Calculated properties

- monoclinic Ta3GeSi5(001) surface [No. 5], 13.2-Å-thick slab: DFT-PBEsol workfunction 4.29 eV
- aluminum, (0001) film, ~12 Å thick, outermost Al replaced by In: DFT-PBE workfunction 3.66 eV
- rhombohedral antimony(0001) surface, 11.0-Å-thick slab: PBE+SOC workfunction 4.37 eV [measured: Sb (rhombohedral, R-3m): work function = 4.55 eV]
- hexagonal tungsten mononitride(10-10) surface [No. 186], 10.0-Å-thick slab: DFT-PBE workfunction 4.96 eV [measured: WN (phase not stated): work function = 5 eV]
- tetragonal SrPd2Ge2(100) surface [No. 139], 4.4-Å-thick slab: DFT-PBEsol workfunction 3.75 eV
- bcc Fe [Im-3m], (110) surface, 17.7 Å film: DFT-PBE workfunction 4.59 eV [measured: work function = 5.05 eV (bcc, single crystal, (110) face)]
- RuCo3Ni2 [P3m1], (11-20) surface, 7.6 Å film: DFT-PBEsol workfunction 4.56 eV
- orthorhombic Ta3CN2(010) surface [No. 38], 18.4-Å-thick slab: RPBE workfunction 4.06 eV
- orthorhombic ordered NbAs0.5P0.5(010) surface [No. 44], 6.8-Å-thick slab: DFT-PBE workfunction 4.59 eV
- rock-salt manganese monoxide(001) surface [No. 225], 4.3-Å-thick slab: DFT-PBEsol (remark: not the ground state) workfunction 3.09 eV
- rock-salt vanadium monocarbide(001) surface, 22.6-Å-thick slab: WC workfunction 4.33 eV [measured: VC (Fm-3m): work function = 3.85 eV (298 K)]
- monoclinic ordered Ta0.5Nb0.5Al3(010) surface [No. 12], 3.9-Å-thick slab: DFT-PBE workfunction 4.18 eV
- MnTiS2Br2 [Pmm2], sheet, 1 layer: DFT (LDA) (remark: doubtful) workfunction 6.00 eV
- WC-type molybdenum mononitride(11-20) surface [No. 187], 5.7-Å-thick slab: DFT-PBE workfunction 4.36 eV [measured: MoN (phase not stated): work function = 5.33 eV (capacitor top electrode material)]
- trigonal SnSTe [No. 156], sheet, 4-layer-thick film: PBEsol+D3 workfunction 4.96 eV
- GST124, neutral Sb_Te (next to 3 Ge and 3 Sb) in a sheet, simulation box of 28 atoms: DFT-PBE (remark: doubtful) workfunction 5.08 eV